DFT results

the gas-phase dissociative ionization e⁻ + SbMe2(SMe) → SbMe2⁺ + SMe + 2 e⁻ | r2SCAN-D4//ωB97X-D3(BJ) (remark: not checked against measurements) | thermochemical threshold at 0 K 10.06 eV
amorphous HfO2 with 6.7 OH/nm², reaction OH* + Hhfac → hfac* + H2O (Hhfac = hexafluoroacetylacetone (enol)), cell footprint 1.19 nm² | HSE06-D3(BJ)//r2SCAN+rVV10 (remark: not checked against measurements; one patch of a glass that a learned potential made; other bonds change too) | reaction energy to the adsorbed products, relative to the separated reactants -2.06 eV | ΔE, separated reactants → separated products -0.21 eV | byproduct desorption energy, E_des 1.85 eV
the gas-phase reaction SiI3OCH3 → SiIOCH3 + I2 | r2SCAN-D4//PBE0-D3(BJ) (remark: not checked against measurements) | ΔHr(T = 298 K) 286.7 kJ/mol
gaseous RuCl3(NH2)⁻, quartet, anion of: amidotrichlororuthenium | ωB97X-D3(BJ) (remark: a ground state's spin is unsure) | maximum Cl-Ru-N angle 180 °